DFT results

Formula & Case & Theory & Remark & Result \\
\hline
bare Ru(0001) substrate & ordered monolayer of the carboxylic acid C13H26O2 (R-COOH → RCOO* + ½ H2, R = dodecyl), packing density 3.97 molecules/nm², 1 per supercell & rev-vdW-DF2 & not checked against measurements & SAM formation energy per molecule vs the unfunctionalized surface and gas-phase precursor (negative if exothermic) -2.23 eV; areal reaction energy ΔE/A (uncoated surface and gas as reference, ΔE < 0 favorable) -8.9 eV/nm²; Φ$_{bare}$ 5.34 eV \\
the gas-phase reaction SiMe3(NHEt) → SiMe3(NH2) + C2H4 & - & transition-state theory on ωB97M-V//PBE0-D3(BJ) & not checked against measurements & log10(k∞/s⁻¹) at 200 °C -18.7; log10(k∞/s⁻¹) at 300 °C -13.1; log10(k∞/s⁻¹) at 400 °C -9.2 \\